At the r²SCAN+rVV10 level, amorphous B57N38H5 at 3.420 g/cm³ (remark: a learned potential made the glass; the glass is under strong stress; this method failed its lab check; its conductivities tend to be low) shows a Allen-Feldman thermal conductivity (100 K) of 0.513 W/(m K), a Allen-Feldman thermal conductivity (150 K) of 1.03 W/(m K), a Allen-Feldman thermal conductivity (200 K) of 1.56 W/(m K), a Allen-Feldman thermal conductivity (250 K) of 2.04 W/(m K), a Allen-Feldman thermal conductivity (400 K) of 3.07 W/(m K) and a Allen-Feldman thermal conductivity (500 K) of 3.47 W/(m K).